Y₄Cr₂TaSbO₁₄ [C2/m] | r2SCAN+U, quasi-harmonic to first order | average linear thermal expansion coefficient at 300 K (r2SCAN+U) 9.9 10⁻⁶/K | mean linear thermal expansion coefficient from 300 to 1000 K calculated with r2SCAN+U 11.2 10⁻⁶/K | Grüneisen γ (r²SCAN+U, 300 K) 2.15 | r2SCAN+U thermal pressure coefficient at 300 K 5.64 MPa/K
Cd₃MnO₄ [I4/mmm] | r2SCAN+U, quasi-harmonic to first order | average linear thermal expansion coefficient at 300 K (r2SCAN+U) 13.6 10⁻⁶/K | mean linear thermal expansion coefficient from 300 to 1000 K calculated with r2SCAN+U 14.7 10⁻⁶/K | Grüneisen γ (r²SCAN+U, 300 K) 2.06 | r2SCAN+U thermal pressure coefficient at 300 K 5.99 MPa/K